DFT results

ZrTe5 in Cmcm, uniaxial [100] strain of +2%; PBE+D3(BJ); E(ε) − E(0): 2.995 meV per atom; uniaxial stress (tension positive): 1.467 GPa
stannite Cu2CdSnSe4, (001)-plane biaxial strain: -2.4%; PBE+D3(BJ); lowest Γ-point phonon frequency excluding acoustic modes (imaginary reported as negative): 56.02 1/cm
LiInO2 in R-3m, +1.5% uniaxial strain along [0001], other dimensions held; PBE+D3(BJ); theoretical direct band gap: 2.323 eV
ZrO2 in Pca2_1, -3% (001) biaxial strain, out-of-plane dimension fixed; r2SCAN+rVV10 (remark: doubtful); direction-averaged hole mass m_h (harmonic mean): 1.458 m₀
PbSiCl6 in P312; PBEsol+D3; lowest Γ-point phonon frequency excluding acoustic modes (imaginary reported as negative): -47.28 1/cm
InTe in C2/m; LDA (remark: doubtful: it includes the strain energy of another functional's geometry); formation energy: -0.26 eV/atom; vs lab value: InTe (I4/mcm): formation enthalpy = -17.2 kcal/mol (298 K)
BaCaSn2O6 in P4/mmm; PBE; electron effective mass: 0.17 m₀
Y3Sc2GaN6 in P3m1; PBEsol; theoretical direct band gap: 0.842 eV
ordered W0.75Mo0.25S2 in Imm2, (010)-plane biaxial strain: -3%; PBE+D3(BJ); cell length a: 3.059 Å; lattice parameter b: 24.50 Å; c-axis lattice parameter: 5.299 Å; ρ: 7.561 g/cm^3; mean nearest-neighbor separation: 2.387 Å; distance from molybdenum to the closest atom in its first coordination shell: 2.383 Å
Pt6AgIn in P4/mmm, (110)-plane biaxial strain: +2%; PBEsol; volume per atom: 15.9 A^3/atom
ordered Ge0.6Si0.4 in R-3m, (0001)-plane biaxial strain: -2.4%; GFN1-xTB (tight binding); volume per atom: 22.6 A^3/atom
LaPdBiSb in P4/nmm; MACE-MPA-0 (machine-learned potential); volume per atom: 27.0 A^3/atom